Calculated properties

* Sc₄GaN₅ [#119]: OFR2 calculated direct band gap 2.413 eV
* GeSiC₂ [#160]: rev-vdW-DF2 mean atomic volume 12.1 Å³ per atom
* PbSnSe₂ [#38], uniaxial [010] strain of +1%: r2SCAN+rVV10 longest Pb bond length in the first coordination shell 3.060 angstrom, average transverse strain -0.294 %
* TiMoN [#109]: DFT-r2SCAN electronic density of states near the Fermi level (within about 0.2 eV) 0.692 states/eV per atom